| Crystal | Symmetry | System | Theory | Result |
|---|---|---|---|---|
| Mg6Zn2Te7Se | Imm2 | -2.25% biaxial (001) strain at constant perpendicular cell length | LDA | hole mass (harmonic mean over directions) 0.423 m_e |
| thulium nickel aluminum silicide (Tm2NiAl6Si4) | R-3m | - | PBE | lattice constant a 4.100 Å; lattice constant c 50.02 Å |
| GeSn2N4 | P21/m | under uniaxial strain of -1.5% in the [001] direction | r²SCAN | energy relative to the unstrained cell 1.477 meV/atom; uniaxial stress, positive in tension -1.800 GPa |
| GeSi7C8 | P3m1 | - | PBE | mean electron effective mass 0.35 electron masses |